[PBE+D3(BJ)] Mg₂BiCl (#160) (remark: without LO-TO splitting): highest zone-center phonon = 274 cm⁻¹
[DFT-LDA] rutile HfO₂ (#136), +1.6% biaxial strain in the (001) plane: electron effective mass = 0.70 electron masses